Q: What does ωB97X-D3(BJ) give for gaseous Mo(OH)⁻ (quintet, anion of: hydroxomolybdenum)?
A: The zero-point energy is 0.313 eV.

Task: estimate the ωB97X-D3(BJ) result for gaseous Ru(MeCp)(NH2) (name: amido(methylcyclopentadienyl)ruthenium).
Answer: zero-point energy 3.771 eV

Q: What does ωB97X-D3(BJ) give for gaseous SiN⁺ (triplet, cation of: silicon mononitride)?
A: The zero-point energy is 0.051 eV and the harmonic wavenumber is 819 cm-1.

Task: estimate the ωB97X-D3(BJ) result for gaseous TiHCl⁻ (quartet, anion of: chlorohydridotitanium) (remark: a ground state's spin is unsure).
Answer: zero-point energy 0.109 eV

Q: What does ωB97X-D3(BJ) give for gaseous GeEt4⁺ (doublet, cation of: tetraethylgermane)?
A: The zero-point energy is 7.104 eV.

Task: estimate the ωB97X-D3(BJ) result for gaseous TaI3⁻ (quartet, anion of: tantalum triiodide).
Answer: zero-point energy 0.040 eV

Task: estimate the ωB97X-D3(BJ) result for gaseous GaH(NEtMe)⁺ (singlet, cation of: (ethylmethylamido)hydridogallium).
Answer: zero-point energy 3.208 eV

Task: estimate the ωB97X-D3(BJ) result for gaseous RuCp (name: (cyclopentadienyl)ruthenium).
Answer: zero-point energy 2.238 eV

Task: estimate the ωB97X-D3(BJ) result for gaseous SiHMe(OEt) (name: ethoxohydrido(methyl)silicon).
Answer: zero-point energy 3.157 eV

Q: What does ωB97X-D3(BJ) give for gaseous AlCpH⁻ (singlet, rearranged, anion of: (cyclopentadienyl)hydridoaluminium)?
A: The zero-point energy is 2.379 eV.

Task: estimate the ωB97X-D3(BJ) result for gaseous TaCl3I⁻ (triplet, anion of: trichloroiodotantalum).
Answer: zero-point energy 0.094 eV, lowest harmonic wavenumber 32 cm-1 and highest harmonic wavenumber 343 cm-1

Task: estimate the ωB97X-D3(BJ) result for gaseous Cu(thd)⁻ (doublet, anion of: (2,2,6,6-tetramethyl-3,5-heptanedionato)copper).
Answer: zero-point energy 7.674 eV

Q: What does ωB97X-D3(BJ) give for gaseous Fe(C4H6)(CO)2⁺ (doublet, cation of: (butadiene)dicarbonyliron) (remark: a ground state's spin is unsure)?
A: The zero-point energy is 2.904 eV.

Q: What does ωB97X-D3(BJ) give for gaseous AlCl(OSiMe3)⁺ (singlet, rearranged, cation of: chloro(trimethylsiloxo)aluminium)?
A: The zero-point energy is 3.209 eV.

Task: estimate the ωB97X-D3(BJ) result for gaseous InH2Ph⁺ (doublet, cation of: dihydrido(phenyl)indium).
Answer: zero-point energy 2.764 eV

Task: estimate the ωB97X-D3(BJ) result for gaseous SiPh(OMe)2⁻ (singlet, anion of: dimethoxo(phenyl)silicon).
Answer: zero-point energy 4.762 eV

Q: What does ωB97X-D3(BJ) give for gaseous PtF (name: platinum monofluoride)?
A: The zero-point energy is 0.037 eV and the harmonic wavenumber is 591 cm-1.

Task: estimate the ωB97X-D3(BJ) result for gaseous MoH⁺ (quintet, cation of: molybdenum monohydride).
Answer: zero-point energy 0.123 eV and harmonic wavenumber 1991 cm-1

Task: estimate the ωB97X-D3(BJ) result for gaseous Ga(MeCp)Me2⁻ (doublet, anion of: dimethyl(methylcyclopentadienyl)gallium).
Answer: zero-point energy 4.917 eV

Q: What does ωB97X-D3(BJ) give for gaseous SnCl4⁻ (doublet, anion of: tin tetrachloride)?
A: The zero-point energy is 0.099 eV, the lowest harmonic wavenumber is 52 cm-1 and the highest harmonic wavenumber is 331 cm-1.

Q: What does ωB97X-D3(BJ) give for gaseous Al(C5Me5)Me2⁻ (doublet, rearranged, anion of: dimethyl(pentamethylcyclopentadienyl)aluminium) (remark: the ion is at best metastable)?
A: The zero-point energy is 7.960 eV.

Q: What does ωB97X-D3(BJ) give for gaseous Si(NH2)(OMe)3⁺ (doublet, cation of: aminotrimethoxysilane)?
A: The zero-point energy is 4.206 eV.

Q: What does ωB97X-D3(BJ) give for gaseous HfCl(OMe)⁺ (doublet, cation of: chloro(methoxo)hafnium)?
A: The zero-point energy is 1.174 eV and the highest harmonic wavenumber is 3197 cm-1.

Q: What does ωB97X-D3(BJ) give for gaseous Mg(tBu)Cl⁺ (doublet, cation of: (tert-butyl)chloromagnesium)?
A: The zero-point energy is 3.273 eV.

Task: estimate the ωB97X-D3(BJ) result for gaseous SMe (name: methanethiyl radical).
Answer: zero-point energy 0.979 eV, lowest harmonic wavenumber 610 cm-1 and highest harmonic wavenumber 3150 cm-1

Task: estimate the ωB97X-D3(BJ) result for gaseous MoO2I2⁺ (doublet, cation of: diiododioxomolybdenum).
Answer: zero-point energy 0.222 eV, lowest harmonic wavenumber 70 cm-1 and highest harmonic wavenumber 1130 cm-1

Q: What does ωB97X-D3(BJ) give for gaseous ScCp (name: (cyclopentadienyl)scandium)?
A: The zero-point energy is 2.271 eV.

Task: estimate the ωB97X-D3(BJ) result for gaseous ZrMe3 (name: trimethylzirconium).
Answer: zero-point energy 2.739 eV

Q: What does ωB97X-D3(BJ) give for gaseous GaH (name: gallium monohydride)?
A: The zero-point energy is 0.101 eV and the harmonic wavenumber is 1636 cm-1.

Q: What does ωB97X-D3(BJ) give for gaseous SbCl2 (name: antimony dichloride)?
A: The zero-point energy is 0.056 eV.

Q: What does ωB97X-D3(BJ) give for gaseous NbCl4(NCO) (name: tetrachloro(isocyanato)niobium)?
A: The zero-point energy is 0.520 eV, the lowest harmonic wavenumber is 18 cm-1 and the highest harmonic wavenumber is 2322 cm-1.

Q: What does ωB97X-D3(BJ) give for gaseous RuCl2(CO) (name: carbonyldichlororuthenium)?
A: The zero-point energy is 0.289 eV, the lowest harmonic wavenumber is 56 cm-1 and the highest harmonic wavenumber is 2170 cm-1.